Calculated properties

With r2SCAN, we obtain for Zr2Ni3Ir3 [Pmmm] a m(Zr) of -0.07 μ_B.
Calculations on TlZnInF6 [Imma, orthorhombic] with r2SCAN yield an effective electron mass in the b direction of 0.88 m₀, an a-axis electron effective mass of 1.1 m₀ and an effective mass of electrons along the crystallographic c axis of 2.4 m₀.
Calculations on KSrCuBr4 [P21/m, monoclinic] with r2SCAN+rVV10 yield an EFG tensor eigenvalue Vzz for K of -0.82 ×10²¹ V/m², an asymmetry parameter of the electric field gradient at K of 0.39, an abs(CQ) for K of 1.19 MHz, a highest K NQR frequency of 0.611 MHz, an EFG tensor eigenvalue Vzz for Sr of 4.50 ×10²¹ V/m² and an asymmetry parameter of the electric field gradient at Sr of 0.60.
With r2SCAN, we obtain for La5Al2 [Ibam, orthorhombic] a worst-axis ρ0λ of 31.6 ×10⁻¹⁶ Ω m².